| Formula | System | Method | Si-O distance at the transition state (a bond that the reaction forms) [Å] | S-H distance at the transition state (a bond that the reaction forms) [Å] | O-H distance at the transition state (a bond that the reaction breaks) [Å] | Si-S distance at the transition state (a bond that the reaction breaks) [Å] |
|---|---|---|---|---|---|---|
| α-cristobalite SiO2(101) surface with 4.9 single silanols/nm² | etch step (*O)3Si(SH) + H2O(g) → (*O)3Si(OH) + H2S(g) (H2O replacing SH), 1.63 nm² cell | r2SCAN+rVV10 | 1.76 | 1.96 | 1.03 | 2.63 |